Task: estimate the transition-state theory on r2SCAN+rVV10 result for a single W adatom on two layers of pseudomorphic Pt on Ru(0001) (remark: not checked against measurements; the adatom is metastable, as it's lower once it enters or rearranges the surface; the added element's arrangement is assumed; the prefactor is assumed, and may be tenfold off; only a scale, as the barrier is under 3 kT).
Answer: rate per path of hopping in the easiest direction (400 °C) 9e+11 s⁻¹

Task: estimate the transition-state theory on r2SCAN+rVV10 result for a Mg adatom on W(100) (remark: this method missed its lab check on barriers; the slab's magnetism may be an artefact).
Answer: rate per path of hopping in the easiest direction (25 °C) 5400 s⁻¹, rate per path of hopping in the easiest direction (100 °C) 340000 s⁻¹, rate per path of hopping in the easiest direction (250 °C) 3.9e+07 s⁻¹ and rate per path of hopping in the easiest direction (400 °C) 5.4e+08 s⁻¹

Task: estimate the transition-state theory on PBEsol with r2SCAN+rVV10's prefactor result for a Nb adatom on Cu(110) (remark: the same calculation in r2SCAN+rVV10 missed its lab check on barriers; the adatom is metastable, as it's lower once it enters or rearranges the surface; functionals disagree on its spin; only a scale, as the barrier is under 3 kT).
Answer: rate per path of hopping in the easiest direction (250 °C) 1.1e+11 s⁻¹ and rate per path of hopping in the easiest direction (400 °C) 2.1e+11 s⁻¹

Task: estimate the transition-state theory on r2SCAN+rVV10 result for a single Ni adatom on Ag(110) (remark: this method missed its lab check on barriers; the adatom is metastable, as it's lower once it enters or rearranges the surface).
Answer: rate per path of hopping in the easiest direction (25 °C) 3.3e+07 s⁻¹, rate per path of hopping in the easiest direction (100 °C) 3.1e+08 s⁻¹, rate per path of hopping in the easiest direction (250 °C) 4.1e+09 s⁻¹ and rate per path of hopping in the easiest direction (400 °C) 1.7e+10 s⁻¹

Task: estimate the transition-state theory on RPBE with PBEsol's prefactor result for a V adatom on Ti(0001) (remark: the same calculation in r2SCAN+rVV10 missed its lab check on barriers; only a scale, as the barrier is under 3 kT).
Answer: rate per path of hopping in the easiest direction (25 °C) 5.6e+11 s⁻¹, rate per path of hopping in the easiest direction (100 °C) 7.3e+11 s⁻¹, rate per path of hopping in the easiest direction (250 °C) 9.9e+11 s⁻¹ and rate per path of hopping in the easiest direction (400 °C) 1.2e+12 s⁻¹

Task: estimate the transition-state theory on PBEsol with r2SCAN+rVV10's prefactor result for a Cl adatom on Au(100) (remark: the same calculation in r2SCAN+rVV10 missed its lab check on barriers).
Answer: rate per path of hopping in the easiest direction (25 °C) 9.8e+09 s⁻¹, rate per path of hopping in the easiest direction (100 °C) 3.1e+10 s⁻¹ and rate per path of hopping in the easiest direction (250 °C) 1.1e+11 s⁻¹